{"compound": "PdNiTe(210) surface", "space_group": "Pnma", "method": "r2SCAN", "remark": "on (210), next to Ni and Pd", "adsorption energy ΔE_ads of H2S dissociated into neighboring fragments, calculated with r2SCAN [eV]": -0.34}
{"compound": "Ca5V3O12", "space_group": "Pnma", "method": "r2SCAN+U", "density [g/cm³]": 3.22, "formation energy with respect to competing phases [meV atom⁻¹]": -4, "density of states at the Fermi energy [per eV per atom]": 0.44}
{"compound": "NbZn5", "space_group": "P4/mmm", "method": "r2SCAN", "rigidity modulus [GPa]": 38, "elastic modulus [GPa]": 103}
{"compound": "ordered Zr0.75Ti0.25O2", "space_group": "I-42m", "system": "Zn(i)", "method": "r2SCAN, against HSE06's band edges", "ionisation energy of the defect's deepest level with respect to the closer band edge [eV]": 1.08}
{"compound": "CrSc32Sb31", "space_group": "Im-3m", "method": "r2SCAN", "density [g/cm³]": 5.78, "formation energy with respect to competing phases [meV atom⁻¹]": 424, "crystal binding energy relative to isolated atoms [eV atom⁻¹]": 3.97, "density of states at the Fermi energy [per eV per atom]": 1.02}
{"compound": "ordered Hf0.75Zr0.25O2", "space_group": "P-1", "method": "HSE06", "formation energy from the elements [eV atom⁻¹]": -3.63}
{"compound": "K2PbO3 (potassium metaplumbate)", "space_group": "Cmc21", "method": "the study of doping limits (r2SCAN, against HSE06's band edges)", "E_C − E_F at the n-type doping limit [eV]": -0.73}
{"compound": "LiNbO3-type ZnPbO3(10-17) surface", "space_group": "R3c", "method": "r2SCAN+rVV10", "remark": "may be polar", "surface energy per unit area [J m⁻²]": 1.49}
{"compound": "HfAg2Se2S", "space_group": "Cmc21", "method": "r2SCAN+rVV10", "formation energy from the elements [eV atom⁻¹]": -0.73}
{"compound": "CuCrP2Se6 (CCPSe)", "space_group": "P21/c", "method": "r2SCAN+rVV10", "density [g/cm³]": 4.71, "formation energy with respect to competing phases [meV atom⁻¹]": -21, "crystal binding energy relative to isolated atoms [eV atom⁻¹]": 3.46}
{"compound": "ZrTi3O8", "space_group": "Cmmm", "method": "r2SCAN+U", "cell volume per atom [A^3/atom]": 11.0}
{"compound": "RuAsTe", "space_group": "P21/c", "method": "r2SCAN", "density [g/cm³]": 8.43, "formation energy with respect to competing phases [meV atom⁻¹]": -50, "crystal binding energy relative to isolated atoms [eV atom⁻¹]": 4.29, "experiment": "density 8.58 g/cm³ (arsenopyrite type, 298 K, X-ray density)"}
{"compound": "In2Ca2O5", "space_group": "Pnma", "method": "HSE06", "calculated smallest valence-to-conduction band separation at the same k-point [eV]": 2.68, "calculated band gap with SOC [eV]": 2.67}
{"compound": "InAgTeSe", "space_group": "I212121", "method": "the study of doping limits (r2SCAN+rVV10, against HSE06's band edges)", "E_C − E_F at the n-type doping limit [eV]": 0.04, "p-type Fermi-level pinning energy above the valence-band maximum [eV]": 0.08, "larger of the doping-limit offsets E_C − E_lim(n) and E_lim(p) − E_V [eV]": 0.08}
{"compound": "Al5ZnHf2(041) surface", "space_group": "Pbam", "method": "r2SCAN", "surface energy per unit area [J m⁻²]": 1.38}
{"compound": "CuLaI", "space_group": "P-3m1", "method": "r2SCAN+rVV10", "density [g/cm³]": 5.98, "formation energy with respect to competing phases [meV atom⁻¹]": 33, "crystal binding energy relative to isolated atoms [eV atom⁻¹]": 4.17, "density of states at the Fermi energy [per eV per atom]": 0.54}
{"compound": "HgRb6Se4", "space_group": "P63mc", "system": "As(Se)", "method": "the study of a defect (r2SCAN+rVV10, against HSE06's band edges)", "mid-gap defect formation energy in the most favourable chemical-potential limit [eV]": 1.26}
{"compound": "inverse spinel magnesium aluminium oxide", "space_group": "P4122", "method": "r2SCAN", "magnetic moment per atom [μ_B/atom]": 0.00}
{"compound": "SrPd", "space_group": "Cmcm", "method": "PBEsol", "magnetic moment per atom [μ_B/atom]": 0.00}
{"compound": "LaAg3S3", "space_group": "R-3", "system": "(11-26) surface", "method": "r2SCAN", "surface energy per unit area [J m⁻²]": 0.37}
{"compound": "ThTa2O7", "space_group": "Imma", "method": "r2SCAN", "formation energy from the elements [eV atom⁻¹]": -3.33}
{"compound": "TlLa3(100) surface", "space_group": "Pm-3m", "method": "r2SCAN", "surface energy per unit area [J m⁻²]": 0.77}
{"compound": "HfZnAl", "space_group": "Cmmm", "method": "r2SCAN", "rigidity modulus [GPa]": 75, "elastic modulus [GPa]": 184}
{"compound": "YNi2P2", "space_group": "I4/mmm", "system": "(103) surface", "method": "RPBE", "remark": "on (103), next to Ni, P and Y", "RPBE energy of N2 fragments coadsorbed on neighboring sites [eV]": 1.03}